crystal  symmetry  case  functional  average electron effective mass [m₀]  measured
rock-salt strontia  -  +1% biaxial strain parallel to (111)  GLLB-SC  0.58  unstrained SrO (Fm-3m): electron mass 0.77 m_e (polaron, Hall mobility)
beryllium telluride (BeTe)  F-43m  +2% axial strain along [111] at fixed cross-section  PW91  0.38  -